Fe5Co3 in P4/mmm, no. 123; DFT (r2SCAN); ΔEf: -0.2 eV per atom
Zr2Rh2Zn in Immm; DFT (r2SCAN); ΔEf: -0.7 eV per atom
Mg2Cu9In in R-3m; DFT (r2SCAN); ΔEf: 0.0 eV per atom
NaInSn2F8 in P2/m; r2SCAN+rVV10; ΔEf: -2.6 eV per atom
Pd4Cu4Au in I4/mmm, no. 139; DFT (r2SCAN); ΔEf: -0.1 eV per atom
Tl3CeBi2Se6 in C2/m, no. 12; r2SCAN+rVV10; ΔEf: -0.9 eV per atom
NiPd5Au6 in Immm; DFT (r2SCAN); ΔEf: -0.1 eV per atom
K4Ac3PuO8 in R-3m; DFT (r2SCAN); ΔEf: -2.7 eV per atom
Ta6AlSn in Pm-3, no. 200; DFT (r2SCAN); ΔEf: -0.1 eV per atom
Fr2UTe3 in C2/m, no. 12; r2SCAN+rVV10; ΔEf: -1.2 eV per atom
ordered Cs1.5Na0.5HgH4 in P-3m1, no. 164; DFT (r2SCAN); ΔEf: -0.2 eV per atom
strontium hafnium oxide in P4/mbm, no. 127; DFT (r2SCAN); ΔEf: -3.6 eV per atom [measured: SrHfO3 (monoclinic): formation enthalpy -1783.6 kJ/mol, or -3.6972 eV/atom (298 K)]
ErCoGa5 in P4/mmm; DFT (r2SCAN); ΔEf: -0.5 eV per atom
Y3IrAl3GeSi in P-6, no. 174; DFT (r2SCAN); ΔEf: -1.0 eV per atom
Pt2SbSe3 in P-3m1, no. 164; DFT (r2SCAN); ΔEf: -0.4 eV per atom
Y3Mg4Rh4 in Immm, no. 71; DFT (r2SCAN); ΔEf: -0.6 eV per atom
FePd8Ga2 in C2/m, no. 12; DFT (r2SCAN); ΔEf: -0.4 eV per atom
AgMgIn4Se8 in R3m, no. 160; r2SCAN+rVV10; ΔEf: -0.7 eV per atom
Cr5Te2Se6 in C2/m, no. 12; DFT (r2SCAN); ΔEf: -0.7 eV per atom
ScWB2 in P2/c, no. 13; DFT (r2SCAN); ΔEf: -0.6 eV per atom
Rh2ZnIn2 in P4/mbm, no. 127; DFT (r2SCAN); ΔEf: -0.4 eV per atom
RhPtBi2 in P-3m1, no. 164; DFT (r2SCAN); ΔEf: -0.2 eV per atom
RbGe2SbCl8 in P-1, no. 2; r2SCAN+rVV10; ΔEf: -1.2 eV per atom
La2NiIr4P3 in P-4m2; DFT (r2SCAN); ΔEf: -1.0 eV per atom